Calculated properties

MnPd5 (Cmmm); HSE06; calculated E_gap 0.00 eV
ZnSiN2 (R3m); MACE-MPA-0 (machine-learned potential); elastic stiffness c44 68.50 GPa; Poisson's ratio (Voigt–Reuss–Hill average) 0.274; longitudinal wave speed cL in a polycrystal 7.747 km s⁻¹; speed of sound (shear waves, polycrystal) 4.322 km s⁻¹; ΘD (elastic) 647.0 K
Rb2TlInO4 (P2/m), (010)-plane biaxial strain: -1%; r2SCAN; lowest ω_opt(Γ) (< 0 if imaginary) 76.46 cm-1; average high-frequency dielectric constant 4.204; directionally averaged long-wavelength refractive index 2.050
Nb2H (C222); HSE06; near-Fermi-level density of states (DOS, window half-width ≈ 0.2 eV) 0.447 states/eV per atom; Fermi-surface average of vF 5.929 10⁵ m/s